Simulation summary

Compound; Space group; System; Functional; Remark; Electron effective mass [electron masses]; measured
wurtzite ZnTe; P63mc; at 1.5 GPa; DFT (LDA); -; 0.09; ZnTe (phase not stated) at ambient pressure: electron mass 0.124 m_e (1.5 K, polaron mass)
2H-SnS2; P-3m1; +2% biaxial strain in the (0001) plane, other dimensions held; optB86b-vdW; -; 0.42; -
Ca2MgWO6; Fm-3m; -; vdW-DF2; doubtful; 1.22; -
tetragonal CdPbS2; P-4m2; -; DFT-PBEsol; -; 0.35; -